Calculated properties

Bi on La's site in hexagonal La2O3 [P-3m1] (charge +1, spin 1/2, about C3v symmetry, nucleus: La with 7 O at 2.35 to 2.71 Å, 2.48 Å from the atom with the most spin, mean of 6 alike) was studied in DD-PBE0 on HSE06 geometries (remark: this charge is never the stable one; the isotropic part lacks core polarization), where its isotropic HFCC for lanthanum-139 equals -0.34 MHz and its lanthanum-139 axial hyperfine parameter b (with A∥ = a + 2b) equals 1.35 MHz.